crystal, space group, case, theory, remark, relative energy vs. I4̄ ordering [meV per atom]
orthorhombic HgZnSn₂Sb₄, Ama2, -, GAM, doubtful: it includes the strain energy of another functional's geometry, 23.50
triclinic Al₄Si₂SeS, P1, -, r2SCAN+D3(BJ), doubtful: it includes the strain energy of another functional's geometry, 44.18
MgZn2HgSe4, Ama2, -, HSE03, doubtful: it includes the strain energy of another functional's geometry, 3.284
MgAl2Se4, Aem2, -, TPSS, doubtful: it includes the strain energy of another functional's geometry, 19.02
Cd4SeSPo2, Fmm2, -, GGA-PBEsol, -, 20.65
orthorhombic Li₂ZnGeS₄, Aem2, -, PBEsol+D3, doubtful: it includes the strain energy of another functional's geometry, 11.81
MgHgSi2As4, Fmm2, -, r²SCAN, doubtful: it includes the strain energy of another functional's geometry, 87.34
monoclinic AgZnNbO₄, C2, C2 order, r²SCAN, -, -1.584
orthorhombic BiGa₂AlN₄, Aem2, -, LDA, doubtful: it includes the strain energy of another functional's geometry, 2.795
CuHg2GaSe4, Fmm2, -, PET-OMat-S (machine-learned potential), -, 12.30
Zn4SeSTe2, Fmm2, -, PBEsol+D3, doubtful: it includes the strain energy of another functional's geometry, 20.41
BeZnSnGeP4, Aem2, -, vdW-DF2, doubtful: it includes the strain energy of another functional's geometry, 26.98